Simulation summary

crystal & space group & system & method & remark & substitution energy [eV] \\
\hline
hexagonal TiSiC2 & P63mc, no. 186 & Ga on the Si site, 1 in 8 & DFT-r2SCAN & - & 2.16 \\
cubic palladium diselenide & - & Lu on the Pd site, 1 in 8 & DFT-r2SCAN & doubtful & -2.71 \\